Within r²SCAN, the (10-17) surface of CaSc2O in R-3m is found to have a surface energy of 0.73 J/m².

TlBa16Al31O64 in P1 was studied in r²SCAN, where its density equals 4.21 g/cm³, its energy above competing phases equals 9 meV/atom and its cohesive energy equals 6.19 eV/atom.

Within r²SCAN, the (010) facet of TbSnGe in Cmcm (remark: on the Tb side of (010), next to Ge and Tb) is found to have a barrier to splitting adsorbed H2 in r2SCAN of 0.72 eV, a barrier to splitting gaseous H2 in r2SCAN of 0.555 eV, an energy of H2's fragments side by side in r2SCAN of 0.52 eV and a transition-state energy for splitting H2 in r2SCAN of 0.56 eV.

Within HSE06+D3, Cd4OS3 in Pmn2_1 is found to have a calculated band gap of 1.84 eV.

Li2CaGeSe4 in I-42m was studied in HSE06+D3, where its net magnetic moment equals 0.00 μB per atom.

Within HSE06, CuCd2InS4 in I-4 is found to have a calculated band gap of 1.49 eV.

Within a hydrogen-like model (on r2SCAN's band mass), an interstitial hydrogen atom in AgCuHgSnTe4 in I-4 (remark: a hydrogen-like estimate) is found to have a defect's donor level, below the conduction-band bottom of 0.01 eV and a defect's deepest level, from the nearer band edge of 0.01 eV.

Within r²SCAN, orthorhombic perovskite lanthanum yttrium oxide is found to have a bulk modulus of 144 GPa.

SrCa5O6 in P-3m1 was studied in G0W0 with spin-orbit coupling, where its calculated band gap equals 6.09 eV.

The (310) facet of tetragonal praseodymium orthovanadate in I4_1/amd was studied in r2SCAN+rVV10, where its surface energy equals 0.89 J/m².

Within r²SCAN, LaIr3Ge2 in P6/mmm is found to have a volume of 17.7 Å³ per atom.

Within r²SCAN, Ba3Pd2Zn7 in I4/mmm is found to have a volume of 26.8 Å³ per atom.